Calculated properties

Task: estimate the DFT-PBEsol result for ScZr$_3$Hf$_4$Si$_4$Ge$_4$ in Cm.
Answer: density of electronic states g(E) within roughly 0.4 eV on either side of the Fermi level 0.330 states/eV per atom and ΔE$_{mix}$ vs. Pmn21 HfZrSiGe and Pmn21 HfScSiGe -1.225 meV per atom

Task: estimate the DFT (LDA) result for the $\mathrm{V_{Ga}}^{0}$ defect (site 3 of 4) in Ga$_4$AsSb$_3$ in R3m (32-atom simulation cell).
Answer: density of electronic states g(E) within roughly 0.4 eV on either side of the Fermi level 0.235 states/eV per atom

Task: estimate the DFT (LDA) result for the $\mathrm{V_{Si}}^{0}$ defect (site 1 of 9) in Si$_3$C in P3m1 (36-atom simulation cell).
Answer: density of electronic states g(E) within roughly 0.4 eV on either side of the Fermi level 0.169 states/eV per atom

Task: estimate the WC result for the $\mathrm{Ni_{Al}}^{0}$ defect (next to 8 Al and 4 Ni) in Al$_5$Ni in P2/m (36-atom simulation cell).
Answer: density of electronic states g(E) within roughly 0.4 eV on either side of the Fermi level 0.368 states/eV per atom